C16H22O8 (P-1), at 2 GPa
functional: GW (G₀W₀@r2SCAN)
theoretical E_g^dir: 5.228 eV

Al4Ga2P7Sc (Imm2)
functional: evGW@r2SCAN
theoretical E_g^dir: 2.238 eV

scheelite LuNbO4 (I4_1/a)
functional: BLYP
theoretical E_g^dir: 3.850 eV

ordered AgCNTe0.75S0.25 (Pm)
functional: evGW0@r2SCAN
theoretical E_g^dir: 3.109 eV
median energy of optical excitations: 6.938 eV